Calculated properties

Formula; Theory; Remark; Spacing [Å]
Pt(111) on α-cristobalite-type SiO2(111); r2SCAN+rVV10; -; 2.91
Sb(0001) on BeO(11−20); r2SCAN+rVV10; -; 3.17
Sn(100) on KCl(001); r2SCAN+rVV10; -; 3.50
Ti(0001) on NaTaO3(010); r2SCAN+rVV10; the interface didn't stay intact; 1.05